DFT results

## GdCr2GeSi in I4mm, tetragonal
r2SCAN results
theoretical band-gap energy: 0.00 eV

## norsethite barium magnesium carbonate in R-3c, rhombohedral
DD-r2SCANH with spin-orbit coupling results
theoretical band-gap energy: 8.55 eV

## NaEuPt2Tl in Cc
r2SCAN results
theoretical band-gap energy: 0.00 eV

## LaMg3Sb3 in R3m, rhombohedral
HSE06 results
theoretical band-gap energy: 0.68 eV

## Rb2LiAuI6 in I4/mmm, tetragonal
HSE06 results
theoretical band-gap energy: 1.17 eV

## KNaCr2O4 in Imma, orthorhombic
r2SCAN results
theoretical band-gap energy: 1.85 eV

## Sr2CoSbO6 in P-1, triclinic
PBE results
theoretical band-gap energy: 0.12 eV

## TcClF3 in P-4c2
HSE06 results
theoretical band-gap energy: 3.02 eV